- Ca1 In2 O6 Si1 in Cc, biaxial ε$_∥$ = -3.6%, (001) plane: PBEsol (remark: doubtful) hole eff. mass (directional harmonic avg.) 1.729 m0
- Al1 Ga1 Hg1 Ni3 in Pmmm, biaxial ε$_∥$ = +1%, (001) plane: MACE-MPA-0 (machine-learned potential) atomic volume 13.5 Å³ per atom
- Ga1 Ni5 P1 in P4/mmm: r2SCAN ρ 8.310 g/cm3, mean distance to the closest neighbouring atom 2.301 angstrom, cell length a 3.576 angstrom, lattice constant c 6.159 angstrom, Ni-site bond distance averaged over the first neighbor shell 2.399 angstrom
- Hf3 S4 Te4 V1 in P3m1, +1.2% [11$\bar{2}$0]/[0001] shear strain: r2SCAN+rVV10 net spin moment 0.10 μB/atom
- Ni4 Pt1 Ru1 in C2/m: PBEsol DOS near E$_F$ (about ±0.2 eV) 1.859 states/eV per atom
- Fe2 Pd5 in Immm: MACE-MPA-0 (machine-learned potential) ΔH$_f$ -0.09 eV atom⁻¹
- Re3Si2Te6 in P-31c: MS0 (remark: doubtful: it includes the strain energy of another functional's geometry) ΔH$_f$ 0.41 eV atom⁻¹
- Al4 Co3 Ru1 in P4/mmm: HSE06 (remark: doubtful: it includes the strain energy of another functional's geometry) ΔH$_f$ -0.57 eV atom⁻¹
- Nb2Co in P-3m1: PET-OMat-S (machine-learned potential) ΔH$_f$ 0.03 eV atom⁻¹
- Sn5C4O in Immm, -1.5% biaxial strain in the (001) plane: MACE-MPA-0 (machine-learned potential) energy difference ΔE with respect to the unstrained lattice 6.133 meV/atom, average in-plane stress (tensile positive) -4.840 GPa
- Co1 Ni1 Si1 in P4/nmm: PBEsol+SOC DOS near E$_F$ (about ±0.2 eV) 1.055 states/eV per atom, largest on-site spin moment 0.346 μ_B, max. abs. orbital moment on a single atom 0.025 μ_B
- Co4 Fe1 Mn2 Ni5 in Pmm2, biaxial ε$_∥$ = +1.5%, (001) plane: MEAM (force field) atomic volume 11.4 Å³ per atom
- Br6 Li2 Ru1 in R$\bar{3}$: optPBE-vdW largest on-site spin moment 1.358 μ_B
- BaMgNi5P2 in P4/mmm, +1% uniaxial strain along [110], other dimensions held: LDA DOS near E$_F$ (about ±0.2 eV) 0.676 states/eV per atom
- rock salt YSe, +1.6% strain along [001], no Poisson relaxation: SOGGA DOS near E$_F$ (about ±0.2 eV) 0.491 states/eV per atom, Fermi velocity averaged over the Fermi surface 8.415 10⁵ m/s, energy difference ΔE with respect to the unstrained lattice 3.648 meV/atom, uniaxial stress σ (positive in tension) 3.214 GPa
- Ag1 La2 Li1 O2 Se2 in P$\bar{4}$m2: MACE-MPA-0 (machine-learned potential) minimum optical phonon frequency ω$_{min}$ at the Γ point (imaginary modes negative) 52.34 cm^-1
- Co6 Ge1 Mn5 in Immm, +2% strain along [001], no Poisson relaxation: r2SCAN DOS near E$_F$ (about ±0.4 eV) 0.691 states/eV per atom, spin polarisation near the Fermi level 53.11 %, largest on-site spin moment 3.181 μ_B, energy difference ΔE with respect to the unstrained lattice 5.468 meV/atom, uniaxial stress σ (positive in tension) 7.345 GPa
- Cr5 Ti3 in Im$\bar{3}$m: PBEsol (remark: doubtful) ΔH$_f$ 0.09 eV atom⁻¹
- I4 K1 Sb1 in C2/m, +1.5% equibiaxial strain in (100), other strain components zero: GLLB-SC theoretical minimum direct band gap 2.688 eV
- Ni1 Pd1 Pt2 Si4 in Pm: LDA (remark: doubtful: it includes the strain energy of another functional's geometry) ΔH$_f$ -0.65 eV atom⁻¹
- Co4 Fe4 Mn1 in I4/mmm: MACE-MPA-0 (machine-learned potential) ΔH$_f$ 0.05 eV atom⁻¹
- Ga7P3AsSb3 in Imm2: PBEsol ρ 6.164 g/cm3, mean distance to the closest neighbouring atom 2.568 angstrom, cell length a 3.719 angstrom, lattice parameter b 5.295 angstrom, lattice constant c 27.94 angstrom, average Ga-site bond length (6 nearest neighbors) 2.728 angstrom
- Al1 Au2 Ga1 O4 in R$\bar{3}$m: MACE-MPA-0+D3(BJ) (machine-learned potential) minimum optical phonon frequency ω$_{min}$ at the Γ point (imaginary modes negative) 56.38 cm^-1
- Ac1 Li3 Sb2 in P$\bar{3}$m1: PBEsol+SOC theoretical band gap E$_g$ 0.00 eV